compound	symmetry	system	functional	calculated band gap [eV]
Ga2BAsSb2	Imm2	(100) surface plane, thickness t = 5.9 Å	DFT (r2SCAN)	0.00